crystal  space group  system  observed  theory  remark  electron band mass [m0]
ordered PbZr0.5Ti0.5O3  Pmm2  under biaxial strain of -2.25% in the (001) plane, other dimensions fixed  -  rev-vdW-DF2  doubtful  1.01
ZrGeSi2O8  I-4  -  -  DFT (PBEsol)  -  0.43
AuCuO4F2  -  isolated sheet  -  DFT (PBEsol)  -  3.60
ordered Ge0.25Si0.75  R3m  -1.2% [0001] uniaxial strain  -  GFN1-xTB (tight binding)  -  0.34
Al2Ge4O11  P-1  -  -  r2SCAN+D3(BJ)  -  0.44
MgZnO2  R-3m  +2% biaxial strain in the (0001) plane  -  DFT (PBE)  -  0.25
Ge2N2O  Cc  -0.5% [010] uniaxial strain  -  optB86b-vdW  -  0.31
moganite (silicon dioxide)  -  +2% uniaxial deformation along [001], cell otherwise fixed  SiO2 (amorphous): electron mass = 0.5 m_e (film, tunnelling effective mass, thermally grown thin oxide, Fowler-Nordheim tunnelling)  mBJ  -  0.57
InAuS3  C2/c  under biaxial strain of +2.4% in the (100) plane, other dimensions fixed  -  DFT (PBEsol)  -  0.80
ordered Sn0.5Ge0.5O  P4/nmm  +1.6% isotropic strain within the (001) plane  -  DFT-LDA  -  0.24
ordered W0.5Mo0.5Se2  P-6m2  +0.8% isotropic strain within the (0001) plane  -  DFT-LDA  -  0.49
Na2CoAlO4  C2/m  -  -  DFT (PBE)  doubtful  1.70
Cs2HgS2  Pbam  -  -  GLLB-SC  -  0.70
ordered In0.4Ga0.2Al0.4P  Cm  -  -  AM05  doubtful  0.37
Ge3SnTi2O9  P4/mmm  -  -  DFT (PBEsol)  -  0.28
A-lanthanum(III) oxide  -  -3% isotropic strain within the (11-20) plane  -  r2SCAN meta-GGA  -  1.20
Cd3Mg4O7  Imm2  +1% [010] uniaxial strain  -  r2SCAN meta-GGA  -  0.28
Bi5SbSe4Te5  P3m1  -  -  PBE+D3(BJ)  -  0.15
YNbO4  Cmmm  -  -  r2SCAN meta-GGA  -  0.89
titania  P3_221  -1.2% isotropic strain within the (11-20) plane  unstrained TiO2 (anatase, I41/amd): electron mass = 1 m_e (single crystal)  r2SCAN meta-GGA  doubtful  1.32
M'-lutetium tantalate  P2/c  +1.5% uniaxial deformation along [010], cell otherwise fixed  -  AM05  -  1.97
ordered Sc0.75In0.25N  C2/m  +2.25% isotropic strain within the (001) plane  -  DFT (PBEsol)  -  0.56
ordered AlTa0.5Nb0.5O4  C2  -  -  r2SCAN meta-GGA  -  3.49
ordered In0.4Al0.6P0.4As0.6  Imm2  -  -  revPBE+D3(BJ)  -  0.12
Cs2YAsSe  P-6m2  -  -  r2SCAN meta-GGA  -  0.26
AgSbCl4  C2/m  -  -  PBE+D3(BJ)  doubtful  0.78
ordered Sc0.4In0.4Al0.2N  R3m  -  -  DFT (PBE)  -  0.38
ordered AgTa0.5Nb0.5O3  R-3  -  -  DFT (PBEsol)  -  0.44
ordered GaSe0.5S0.5  P6_3mc  -  -  PBE+D3(BJ)  -  0.16
TiSi6C7  R3m  -  -  rSCAN  -  0.98
Ba2PbTiO6  Fm-3m  -  -  DFT (PBE)  -  0.37
Lu2ZrN2S2  P-6m2  constrained to the Y2ZrN2S2 lattice  -  vdW-DF-cx  -  0.56